Calculated properties

Formula  Space group  Theory  Result
C6H18N2O10Te2V2  P21/c  r2SCAN+U+rVV10  electron occupation of the 2p subshell per carbon atom 3.1; mean energy of the filled carbon 2p states measured from the valence band edge -5.03 eV; electron occupation of the 2p subshell per oxygen atom 4.9; mean energy of the filled oxygen 2p states measured from the valence band edge -2.19 eV; electron occupation of the 5s subshell per tellurium atom 1.4; mean energy of the filled tellurium 5s states measured from the valence band edge -7.73 eV
BaAl2Se4  Cccm  r2SCAN+rVV10  electron occupation of the 5p subshell per barium atom 6.0; mean energy of the filled barium 5p states measured from the valence band edge -11.99 eV; electron occupation of the 3p subshell per aluminum atom 1.7; electron occupation of the 4p subshell per selenium atom 4.8; mean energy of the filled selenium 4p states measured from the valence band edge -1.58 eV
Er2CuB4O10  P21/c  r2SCAN+U  electron occupation of the 2p subshell per oxygen atom 4.9; mean energy of the filled oxygen 2p states measured from the valence band edge -3.45 eV
CuAsSe  P-3m1  r²SCAN  electron occupation of the 4p subshell per selenium atom 4.5; occupied Se 4p band center relative to the Fermi level -4.02 eV
AcVO4  I41/amd  r²SCAN  electron occupation of the 2p subshell per oxygen atom 4.8; mean energy of the filled oxygen 2p states measured from the valence band edge -1.70 eV
SrNiRuAs2  I-4m2  r²SCAN  electron occupation of the 4p subshell per arsenic atom 3.9; occupied As 4p band center relative to the Fermi level -4.21 eV
Sc2Ti4Sn3N3  C2/c  r²SCAN  electron occupation of the 5p subshell per tin atom 2.9; occupied Sn 5p band center relative to the Fermi level -3.61 eV; electron occupation of the 2p subshell per nitrogen atom 4.2; occupied N 2p band center relative to the Fermi level -5.29 eV
C16H4F8S4  P21/c  r2SCAN+rVV10  electron occupation of the 2p subshell per carbon atom 2.3; mean energy of the filled carbon 2p states measured from the valence band edge -6.98 eV; electron occupation of the 1s subshell per hydrogen atom 0.6; mean energy of the filled hydrogen 1s states measured from the valence band edge -8.26 eV; electron occupation of the 3p subshell per sulfur atom 3.8; mean energy of the filled sulfur 3p states measured from the valence band edge -5.00 eV
Rh3PtSn  P-1  r²SCAN  electron occupation of the 4d subshell per rhodium atom 8.3; occupied Rh 4d band center relative to the Fermi level -2.59 eV; electron occupation of the 5d subshell per platinum atom 8.9; occupied Pt 5d band center relative to the Fermi level -3.58 eV; electron occupation of the 5s subshell per tin atom 1.3; occupied Sn 5s band center relative to the Fermi level -8.54 eV
Sc8CN3S3  R-3m  r²SCAN  electron occupation of the 3p subshell per sulfur atom 4.8; occupied S 3p band center relative to the Fermi level -5.04 eV
Sn(PO4)F  Pnma  r²SCAN  electron occupation of the 2p subshell per oxygen atom 5.0; mean energy of the filled oxygen 2p states measured from the valence band edge -2.55 eV; electron occupation of the 2p subshell per fluorine atom 5.6; mean energy of the filled fluorine 2p states measured from the valence band edge -4.00 eV
In3Se2S2  C2/m  r2SCAN+rVV10  electron occupation of the 5s subshell per indium atom 1.1; occupied In 5s band center relative to the Fermi level -6.41 eV; electron occupation of the 5p subshell per indium atom 1.5; electron occupation of the 4p subshell per selenium atom 4.5; occupied Se 4p band center relative to the Fermi level -3.69 eV; electron occupation of the 3p subshell per sulfur atom 4.6
C14H12Br2N8O4Pd  P-1  r2SCAN+rVV10  electron occupation of the 2p subshell per nitrogen atom 3.3; mean energy of the filled nitrogen 2p states measured from the valence band edge -5.79 eV; electron occupation of the 1s subshell per hydrogen atom 0.6; mean energy of the filled hydrogen 1s states measured from the valence band edge -6.41 eV; electron occupation of the 4p subshell per bromine atom 5.5; mean energy of the filled bromine 4p states measured from the valence band edge -1.49 eV
C15H10Cl2O  P-1  r2SCAN+rVV10  electron occupation of the 3p subshell per chlorine atom 5.1; mean energy of the filled chlorine 3p states measured from the valence band edge -3.11 eV
Sc2IrPt3Sn4  P-4m2  r²SCAN  electron occupation of the 5s subshell per tin atom 1.4; occupied Sn 5s band center relative to the Fermi level -8.34 eV; electron occupation of the 5p subshell per tin atom 2.9; occupied Sn 5p band center relative to the Fermi level -3.88 eV
TlSe-type KInS2  I4/mcm  r²SCAN  electron occupation of the 3p subshell per potassium atom 6.0; mean energy of the filled potassium 3p states measured from the valence band edge -12.94 eV; electron occupation of the 5s subshell per indium atom 0.9; mean energy of the filled indium 5s states measured from the valence band edge -5.44 eV; electron occupation of the 5p subshell per indium atom 1.5; electron occupation of the 3p subshell per sulfur atom 4.9